With r2SCAN, we obtain for a suspended 1.25 nm diameter [0001]-oriented nanowire of Pd₂Al₃ [P3̄m1] (40 atoms per repeat, as Al24Pd16) (remark: this method missed its lab check on elements' work functions) an electron work function of 4.61 eV.
With r2SCAN+rVV10, we obtain for an In adatom on Au(100) a nearest Au neighbor distance in the transition-state geometry of the most favorable hop of 2.71 Å, an adatom z coordinate at the saddle point of the easiest hop, with the clean surface's topmost atom at z = 0 of 2.22 Å, a Bader charge at the transition state for the most favourable hop of 0.60 e and a Hirshfeld spin moment (absolute value) of the diffusing adatom at the top of the lowest hopping barrier of 0.00 Bohr magnetons.
With rev-vdW-DF2, we obtain for an ordered monolayer of the phosphonic acid C4H11O3P (R-PO(OH)2 → RPO3* + H2, R = butyl) on bare Pt(111) substrate (remark: this kind of calculation missed its lab check) a packing density with the lowest energy per molecule among 3.75, 4.28 and 5 of 4.28 molecules/nm².
Calculations on the point defect Sr_Al in ordered Ga₀.₈₇₅Al₀.₁₂₅As [F4̄3m] (an ordered alloy) with DD-RSH-CAM yield a d_min(Sr–As), q = 0 of 2.80 Å, a strontium displacement from the lattice site in the 0 charge state of 0.84 Å, a d_min(Sr–As), q = -1 of 2.85 Å and a strontium displacement from the lattice site in the -1 charge state of 0.84 Å.
Calculations on an In atom (with a share of the trapped electrons; neighbours O at 2.06, 2.08, 2.19 and 2.52 Å; nearest metal In at 2.77 Å; 2.0 Å from the defect) at an O vacancy holding one H (charge -1; as H on metal; the missing O was bonded to 4 In; nearest metals In at 1.9 Å, In at 2.0 Å, In at 2.3 Å, In at 2.9 Å and Zn at 3.7 Å) in indium zinc oxide (amorphous, 5 In per 1 Zn) with r2SCAN (remark: such values missed their lab check, which had only other elements; a learned potential made the glass; it may ionize in a larger cell; metals trap two of the electrons, and in HSE06 such forms are almost never as stable as charge +1) yield a C_Q(¹¹⁵In) of -231 MHz and a quadrupole asymmetry parameter η of 0.79.
With DD-PBE0 on HSE06 geometries, we obtain for Cr on Ge's site in rutile GeO2 [P42/mnm] (charge -1, spin 3/2, about D2h symmetry, nucleus: Ge with 6 O at 1.86 to 1.94 Å, 3.41 Å from the atom with the most spin, mean of 4 alike) (remark: the isotropic part lacks core polarization) a ⁷³Ge Fermi contact hyperfine interaction of -1.54 MHz and a ⁷³Ge axial hyperfine parameter b (defined by A∥ = a + 2b) of -0.10 MHz.
With DD-PBE0 on HSE06 geometries, we obtain for Au on Ga's site in wurtzite GaN [P63mc] (charge +1, spin 3/2, about C3v symmetry, nucleus: Au with 4 N at 2.12 Å, part of the defect and with the most spin) (remark: transition-metal guests' couplings missed their lab check; the orbital term is left out, and may be large) a ¹⁹⁷Au isotropic hyperfine coupling constant of -125 MHz and a dipolar part T of the ¹⁹⁷Au hyperfine coupling (A∥ = a_iso + 2T) of 0.39 MHz.
Calculations on the point defect Fe_Al in wurtzite AlN (net spin 5 μB at charge 0 and 4 μB at charge -1) with r2SCAN (remark: such values missed their lab check) yield a lattice relaxation energy in charge state 0, starting from the relaxed structure of charge state -1 of 0.63 eV, a mean number of phonons emitted (Huang–Rhys factor) on relaxing in charge state 0 from the charge -1 geometry of 7.0, an effective vibrational energy ħΩ of the charge 0 state along the 0/-1 configuration coordinate of 82 meV, a lattice relaxation energy in charge state -1, starting from the relaxed structure of charge state 0 of 0.62 eV, a mean number of phonons emitted (Huang–Rhys factor) on relaxing in charge state -1 from the charge 0 geometry of 7.1 and an effective vibrational energy ħΩ of the charge -1 state along the 0/-1 configuration coordinate of 78 meV.
With ωB97M-V/SMD//B3LYP-D4 with 12 explicit outer waters, we obtain for [WO(C₂H₃O₂)(OH)₂(H₂O)₂] (solvent: water) (octahedral, doublet, ligand bound by 1 carboxyl O; ligand, in any protonation state: acetate) a summed IAO partial charge of the outer waters of 0.05 e.
Calculations on Ga at the Mo(001)/TiN(001) coincidence interface (substituting for Mo 3.1 Å from the interface plane, one solute atom per 0.79 nm², matched at 8:9 surface cells, rotated by 45°, TiN strained by -0.7% and -0.7%) with r2SCAN (remark: not checked against measurements; an idealized interface, with no sites tried inside the TiN) yield an E_seg vs. substitutional solute in bulk Mo (E_seg < 0: segregation favored) of -0.17 eV.
With RPBE at r2SCAN's lattice, we obtain for the Oᵢ-Oᵢ associate in ordered Hf₀.₅Zr₀.₅O₂ [Pc] (polar orthorhombic phase, Hf and Zr in alternate (001) planes, charge +2, at a 3-fold site of O, C1 symmetry, local vibrational mode: the 3rd highest of 3, mainly a stretch of O-O) (remark: its lab check passed, but had no case like this; the structure may be metastable in r2SCAN) a harmonic wavenumber for a supercell of 96 lattice sites with single-k-point sampling of 803 cm⁻¹.
Calculations on Zn-substituted wurtzite BeO (4.17% cation-site substitution) (stress-free, one quasi-random Be46Zn2O48 cell, uniform polarization reversal through the layered hexagonal structure) with LDA (remark: the same calculation in r2SCAN+rVV10 missed its lab check; real films switch at far lower fields) yield an intrinsic E_c from the steepest slope of the path (forward) of 48.5 MV/cm and a homogeneous-switching coercive field from the path's steepest slope, backward of 48.3 MV/cm.
Calculations on the formation of [Cr(C₃H₄N₂)₂(H₂O)₄]³⁺ from [Cr(C₃H₄N₂)(H₂O)₅]³⁺ and C₃H₄N₂ in water with loss of H₂O (ligand, in any protonation state: imidazole) with ωB97M-V/SMD//B3LYP-D4 with 12 explicit outer waters (remark: this method missed its lab check; the method's mean absolute error on like measurements is 2.5 log units) yield a log10 K_assoc at T = 25 °C of 4.4 and a standard molar Gibbs energy of reaction at 25 °C of -25.2 kJ mol⁻¹.
Calculations on the reaction Si-N + HBr → Si-Br + H-N of one molecule with one Si-N bond in Si₄O₅N₂ in non-crystalline form (at one 1.75 Å bond picked for a low product, with the attacked Si bonded to 2 O and 2 N, and the leaving N to 3 Si at angles of 88° and 137° to the bond, at the transition state) with r2SCAN+rVV10 (remark: a learned potential made the glass) yield a magnitude of the imaginary frequency with all other glass atoms fixed of 962 cm⁻¹, a distance of the departing nitrogen atom from the attacked silicon atom of 1.83 Å, a separation between the Si under attack and the incoming molecule's Br of 3.18 Å, a distance between the Br of the molecule and the transferred H of 1.76 Å and a separation between the departing nitrogen and the hydrogen being transferred of 1.35 Å.
Calculations on a shorted metal-ferroelectric-metal structure of Pca2_1 Hf₀.₅Zr₀.₅O₂(001) with Pd(111) as top and bottom electrodes (8 cation planes thick, ordered alloy, fcc Pd strained to fit the film, abrupt single-domain model, polarization counted from cubic fluorite) with RPBE on r2SCAN+rVV10 geometries (remark: the same calculation in r2SCAN+rVV10 missed its lab check; the electrode is strained by up to 5.4%; includes any change in the interface's bonding) yield a ferroelectric modulation of the electron barrier height (polarisation away from minus towards the electrode) of -0.63 eV.
Calculations on V_O near the a-Al₂O₃/a-SiO₂ interface (5.2 Å into the amorphous Al2O3 from interface 1) with HISS (remark: one site in one model; a metastable level in HSE06; the glass itself may hold the carrier; includes a wider rearrangement of the stack; the carrier is trapped on other atoms nearby; the same calculation in HSE06 missed its lab check) yield a 0/-1 CTL referenced to the VBM of amorphous Al₂O₃ of 6.14 eV.